{"formula": "PtNiSi2", "sg": "#6", "xc": "DFT-r2SCAN", "lattice parameter a [Å]": 4.834, "unit-cell edge length b [Å]": 3.321, "unit-cell parameter c [Å]": 9.736}
{"formula": "LaTe3", "case": "Sb dopant on a Te site (4-fold site) in a sheet, substituted fraction x = 1/24", "xc": "DFT-PBEsol", "lattice parameter a [Å]": 4.287, "unit-cell edge length b [Å]": 6.013, "thickness excluding van der Waals radii [Å]": 7.874, "ΔA_atom/A_atom [%]": 2.090}